DFT results

1. monoclinic hafnium oxide, phosphorus at the oxygen position (P_O), charge 0, spin 1/2, on the O site with 3 Hf at a mean 2.08 Å, about C1 symmetry, nucleus: O with 3 Hf at 2.06 to 2.15 Å, 3.12 Å from the atom with the most spin: DD-PBE0 on HSE06 geometries (remark: this charge is never the stable one) isotropic ¹⁷O hyperfine coupling a -8.59 MHz, axial ¹⁷O hyperfine coupling b (A∥ = a + 2b) -3.16 MHz, quadrupole coupling eQVzz/h of ¹⁷O -0.78 MHz, net spin on the atom (in its Voronoi cell) 0.028 electrons
2. alpha-quartz silica, aluminum–copper complex (Al_Si–Cuᵢ), charge +1, spin 1/2, about C1 symmetry, nucleus: O with 2 Si at 1.63 to 1.66 Å, 2.4 Å from the atom with the most spin: PBEsol on HSE06 geometries isotropic ¹⁷O hyperfine coupling a -9.53 MHz, axial ¹⁷O hyperfine coupling b (A∥ = a + 2b) -5.02 MHz, quadrupole coupling eQVzz/h of ¹⁷O -4.59 MHz, net spin on the atom (in its Voronoi cell) 0.027 electrons
3. α-Al2O3 (space group R-3c), Zr on Al's site, charge -1, spin 1, about C3 symmetry, nucleus: O with 4 Al at 1.86 to 2.00 Å, 3.27 Å from the atom with the most spin, mean of 3 alike: DD-PBE0 on HSE06 geometries isotropic ¹⁷O hyperfine coupling a -1.90 MHz, axial ¹⁷O hyperfine coupling b (A∥ = a + 2b) -0.43 MHz, quadrupole coupling eQVzz/h of ¹⁷O 2.12 MHz, net spin on the atom (in its Voronoi cell) 0.009 electrons
4. monoclinic IGZO (InGaZnO₄) (space group P2/m, monoclinic), platinum at the gallium position (Pt_Ga), Ga and Zn ordered in rows, charge 0, spin 1/2, about Cs symmetry, nucleus: O with 2 Ga at 1.88 to 2.15 Å and 2 Zn at 1.99 Å, 3.61 Å from the atom with the most spin: DD-PBE0 on HSE06 geometries isotropic ¹⁷O hyperfine coupling a -8.62 MHz, axial ¹⁷O hyperfine coupling b (A∥ = a + 2b) -1.35 MHz, net spin on the atom (in its Voronoi cell) 0.010 electrons
5. rutile SnO2 (space group P42/mnm), Al on Sn's site, charge 0, spin 1/2, about C2v symmetry, nucleus: O with 1 Al at 1.95 Å and 2 Sn at 2.06 to 2.07 Å, 2.74 Å from the atom with the most spin, mean of 4 alike: hybrid DFT (HSE06) isotropic ¹⁷O hyperfine coupling a -3.21 MHz, axial ¹⁷O hyperfine coupling b (A∥ = a + 2b) -4.79 MHz, quadrupole coupling eQVzz/h of ¹⁷O 5.55 MHz, field-gradient asymmetry η 0.34, net spin on the atom (in its Voronoi cell) 0.025 electrons, net s spin on the atom (in its PAW sphere) 0.001 electrons
6. monoclinic ZrO2 (space group P21/c), Fe on Zr's site, charge -1, spin 5/2, about C1 symmetry, nucleus: O with 3 Zr at 2.13 to 2.24 Å and 1 Fe at 2.17 Å, 2.17 Å from the atom with the most spin: DD-PBE0 on HSE06 geometries isotropic ¹⁷O hyperfine coupling a -8.01 MHz, axial ¹⁷O hyperfine coupling b (A∥ = a + 2b) -2.61 MHz, quadrupole coupling eQVzz/h of ¹⁷O -1.00 MHz, net spin on the atom (in its Voronoi cell) 0.080 electrons
7. cubic Y2O3 (space group Ia-3), vacancy of Y, charge +1, spin 1, on the Y site with 6 O at a mean 2.28 Å, about C1 symmetry, nucleus: O with 3 Y at 2.28 to 2.40 Å, with the most spin: DD-PBE0 on HSE06 geometries (remark: the state is in doubt) isotropic ¹⁷O hyperfine coupling a -21.3 MHz, axial ¹⁷O hyperfine coupling b (A∥ = a + 2b) -64.3 MHz, quadrupole coupling eQVzz/h of ¹⁷O -16.6 MHz, net spin on the atom (in its Voronoi cell) 0.911 electrons
8. monoclinic HZO (HfZrO₄) (space group Pc, monoclinic), vacancy–vacancy complex (Vac_O–Vac_Zr), polar orthorhombic phase, Hf and Zr in alternate (001) planes, charge -1, spin 1/2, on the O site with 1 Hf and 2 Zr at a mean 2.11 Å, about C1 symmetry, nucleus: O with 2 Hf at 2.04 to 2.14 Å and 1 Zr at 2.07 Å, 2.73 Å from the atom with the most spin: r²SCAN on HSE06 geometries (remark: this charge is never the stable one; in a test radical the isotropic part was over 25% off the all-electron value) isotropic ¹⁷O hyperfine coupling a -4.56 MHz, axial ¹⁷O hyperfine coupling b (A∥ = a + 2b) -3.56 MHz
9. monoclinic gallium oxide, tungsten at the gallium position (W_Ga), charge +2, spin 1/2, on the Ga site with 6 O at a mean 2.00 Å, about Cs symmetry, nucleus: O with 1 W at 1.91 Å and 2 Ga at 1.93 Å, 1.91 Å from the atom with the most spin: DD-PBE0 on HSE06 geometries isotropic ¹⁷O hyperfine coupling a 2.86 MHz, axial ¹⁷O hyperfine coupling b (A∥ = a + 2b) 1.66 MHz, quadrupole coupling eQVzz/h of ¹⁷O 3.91 MHz, net spin on the atom (in its Voronoi cell) -0.005 electrons
10. zircon-type hafnium silicate, nitrogen at the oxygen position (N_O), charge 0, spin 1/2, about Cs symmetry, nucleus: O with 1 Si at 1.62 Å and 2 Hf at 2.11 to 2.26 Å, 2.81 Å from the atom with the most spin, mean of 2 alike: PBEsol on HSE06 geometries isotropic ¹⁷O hyperfine coupling a -1.27 MHz, axial ¹⁷O hyperfine coupling b (A∥ = a + 2b) -3.63 MHz, net spin on the atom (in its Voronoi cell) 0.020 electrons
11. orthorhombic disilicon dinitride oxide (Si₂N₂O) (space group Cmc2₁, orthorhombic), zinc at the silicon position (Zn_Si), charge +1, spin 3/2, about C1 symmetry, nucleus: O with 2 Si at 1.61 to 1.64 Å, 2.64 Å from the atom with the most spin: r²SCAN on HSE06 geometries (remark: not fully relaxed; in a test radical the isotropic part was over 25% off the all-electron value) isotropic ¹⁷O hyperfine coupling a -4.14 MHz, axial ¹⁷O hyperfine coupling b (A∥ = a + 2b) -1.75 MHz
12. bixbyite In2O3 (space group Ia-3), N on O's site next to Si on In's site, charge +1, spin 1/2, on the In site with 6 O at a mean 2.19 Å, about C1 symmetry, nucleus: O with 4 In at 2.16 to 2.18 Å, 2.77 Å from the atom with the most spin: hybrid DFT (HSE06) (remark: this charge is never the stable one) isotropic ¹⁷O hyperfine coupling a -8.87 MHz, axial ¹⁷O hyperfine coupling b (A∥ = a + 2b) -4.58 MHz, quadrupole coupling eQVzz/h of ¹⁷O 1.13 MHz, field-gradient asymmetry η 0.30, net spin on the atom (in its Voronoi cell) 0.024 electrons, net s spin on the atom (in its PAW sphere) 0.001 electrons
13. zircon-type ZrSiO₄, zirconium vacancy defect (Vac_Zr), charge -3, spin 1/2, about Cs symmetry, nucleus: O with 1 Si at 1.69 Å and 1 Zr at 2.37 Å, with the most spin: DD-PBE0 on HSE06 geometries (remark: this charge is never the stable one; the state is in doubt) isotropic ¹⁷O hyperfine coupling a -39.4 MHz, axial ¹⁷O hyperfine coupling b (A∥ = a + 2b) -131 MHz, quadrupole coupling eQVzz/h of ¹⁷O -14.9 MHz, net spin on the atom (in its Voronoi cell) 0.893 electrons